DFT results

1. gas-phase dissociative electron attachment e⁻ + InH2Ph → InHPh + H⁻: B2GP-PLYP-D3(BJ)//ωB97X-D3(BJ) (remark: not checked against measurements) 0 K thermochemical threshold energy 2.45 eV